First-principles data

[PET-OMat-S (machine-learned potential)] Ag7Cu (100) in Cmmm, No. 65, 19.4 Å thin film: surface energy per unit area = 0.9 J m⁻²
[r2SCAN meta-GGA] SrIn2P2 in R-3m: CBM effective mass = 0.10 mₑ
[HSE06 hybrid DFT] CsLiZrF6 (11-20) in P312, No. 149, 5.5 Å thin film: average nearest-neighbor distance = 2.012 Å, film thickness (nucleus to nucleus) = 6.759 Å, shortest nearest-neighbor distance = 1.846 Å
[r2SCAN meta-GGA] BaPtP2 in P2/m, No. 10, neutral phosphorus vacancy, 32-atom simulation cell: density of states N(E) averaged over approximately EF ± 0.4 eV = 0.160 states/eV per atom
[DFT (PBEsol)] CaO2 in C2/c, Y substituting for Ca, 12.5% Y: total magnetic moment per cell = 1 μ_B, maximum spin magnetic moment on a single atom = 0.209 μ_B
[MS-PBEl] LaPtAl (001) in Pnma, No. 62, 15.6 Å thin film: density of states N(E) averaged over approximately EF ± 0.2 eV = 0.698 states/eV per atom
[r2SCAN+SOC] BaMgS2 (100) in Pnma, No. 62, 3.6 Å thin film: CBM depth below vacuum = 2.0 eV
[MS-PBEl] ordered Ta1.25Nb0.75C in Cm, No. 8, neutral niobium vacancy (site 1 of 3), 36-atom simulation cell: density of states N(E) averaged over approximately EF ± 0.4 eV = 0.407 states/eV per atom